formula	symmetry	system	method	result
tin (0001) surface	No. 194	23.0-Å-thick slab passivated with hydrogen	GGA-PBE	WF 4.62 eV
SnGeO₄	No. 88	-	SevenNet-l3i5 (machine-learned potential)	E_form -1.51 eV atom⁻¹